Simulation summary

When Ag3 K1 Se2 (110) (space group C2/m) (12.7 Å film) is calculated with GGA-PBE, the surface energy per unit area is 0.18 J m-2. We ran PET-OMat-S (machine-learned potential) on beta1-NiZn (110) (3.8 Å film) and found that its surface energy per unit area is 1.50 J m-2.